DFT results

Within SCAN, a sheet of Al2Ga2TeSeS2 (remark: doubtful: it includes the strain energy of another functional's geometry) is found to have an alloy formation energy referenced to the corresponding Ga4TeSeS2 and Al4TeSeS2 sheets of -26.46 meV atom⁻¹.